[r2SCAN ΔSCF on r2SCAN+rVV10 geometries] bare, unpassivated (-111) surface of the monoclinic polymorph of HfO2, surface Hf atom (bonded to 6 O, and to N of the adsorbate; 0.9 Å below the adsorbate-free surface's top heavy atom; one of 3 alike) beside the adsorbed product of the step HfCp(NMe2)3 → Hf(C5H5)(NMe2)2* + NMe2*, adsorbed at an areal density of 0.76/nm² (remark: its lab check passed, but had no case like this; the product may have lower forms; less sure for a transition metal in a compound): Hf 4f7/2 relative binding energy (substrate line set to zero) = -0.10 eV, Hf 4f7/2 initial-state shift vs. the substrate line = -0.08 eV, final-state (screening) contribution to the Hf 4f7/2 binding energy shift from the substrate line = -0.02 eV
[PBEsol ΔSCF on r2SCAN+rVV10 geometries] CH3-terminated amorphous SiO2 (4.1 Si-CH3 nm⁻²), Hf atom (bonded to 4 Br, and to 2 O of the surface) of intact adsorbed HfBr4, adsorbed at an areal density of 0.69/nm² (remark: not checked against measurements; one small patch, and a learned potential made the glass; less sure for a transition metal in a compound): Hf 4f7/2 binding energy shift relative to Hf bonded to 4 Br in gas-phase HfBr4 = -1.88 eV